Simulation summary

We ran DFT-LDA on Al₂TeS₂ in Cc and found that its atomic volume is 23 Å³/atom. When ScTa₂Ga₄ in I4/mmm is calculated with MACE-MPA-0 (machine-learned potential) (remark: without LO-TO splitting), the maximum zone-center phonon frequency (no LO-TO splitting) is 199 cm^-1.